Simulation summary

Compound & Symmetry & Case & Theory & Remark & Result & experiment \\
\hline
Pt (platinum) & - & under biaxial strain of +2.4% in the (111) plane & PET-OMAD-S (machine-learned potential) & - & energy relative to the unstrained cell 12.46 meV/atom; mean in-plane stress, positive in tension 5.548 GPa & - \\
CoNi2Si6 & I4/mmm & -1% biaxial strain in the (110) plane & SevenNet-l3i5 (machine-learned potential) & - & volume 13.1 Å³/atom & - \\
Ta5TiC6 & C2/m & -3% biaxial strain in the (001) plane & r2SCAN meta-GGA & - & longest distance from Ti to its first shell of neighbours 2.177 Å; strain normal to the (001) plane 2.061 % & - \\
tetragonal Re$_3$Mn$_3$In$_2$C$_2$ & P$\bar{4}$m2, no. 115 & under biaxial strain of -4.5% in the (001) plane & DFT (PBE) & not the ground state & magnetic moment 0.62 μB/atom & - \\
tetragonal strontium magnesium tungstate & - & (001) plane strained biaxially by +2%, remaining dimensions unchanged & HSE06@PBE & - & calculated smallest direct gap 4.751 eV & unstrained Sr2MgWO6 (I4/m): optical gap 3.6 eV (onset of absorption, approximate) \\
trigonal HfZrTiN$_3$ & P3m1, no. 156 & under biaxial strain of +1.6% in the (0001) plane & WC & - & density of states within about 0.4 eV of the Fermi level 0.362 states/eV per atom & - \\
monoclinic Zr$_3$Si$_3$N$_8$ & Pm, no. 6 & - & WC & - & formation energy -1.40 eV/atom & - \\
orthorhombic BaCdSn$_2$ & Amm2, no. 38 & - & DFT-LDA & - & density of states within about 0.2 eV of the Fermi level 0.445 states/eV per atom; mean Fermi velocity 5.994 10⁵ m/s & - \\
orthorhombic SnSi$_3$O$_8$ & Immm, no. 71 & - & DFT (PBE) & - & calculated band gap 3.04 eV & - \\
rhombohedral LaLuSc$_2$O$_6$ & R3, no. 146 & - & MACE-MPA-0 (machine-learned potential) & without LO-TO splitting & highest zone-center phonon 581 cm-1 & - \\
fcc cobalt & - & - & DFT (PBE) & - & bulk modulus 218 GPa & bulk modulus 187 GPa (fcc) \\
InGa2Al2As5 & I-4m2 & - & DFT (PBEsol) & - & lattice constant a 4.069 Å; lattice constant c 28.78 Å; density 4.759 g/cm³; mean distance to the nearest neighbour 2.477 Å; shortest distance from Ga to its first shell of neighbours 2.460 Å; longest distance from Ga to its first shell of neighbours 2.471 Å & - \\
hexagonal TaMoCN & P$\bar{6}$, no. 174 & - & DFT (PBEsol) & - & volume 11.1 Å³/atom & - \\
WMoO6 & - & sheet, +2% uniaxial strain in its plane, at right angles to a shortest lattice vector & HSE06@PBE & - & calculated smallest direct gap 4.294 eV & - \\
Bi$_2$Sb$_4$Te$_9$ & - & ultrathin sheet & RPBE & - & electron affinity 3.98 eV & - \\
tetragonal Ca$_2$TiGeN$_4$ & I$\bar{4}$, no. 82 & -3% strain applied along the [100] axis & PET-OMAD-S+D3(BJ) (machine-learned potential) & - & energy relative to the unstrained cell -4.085 meV/atom; uniaxial stress, positive in tension -3.810 GPa & - \\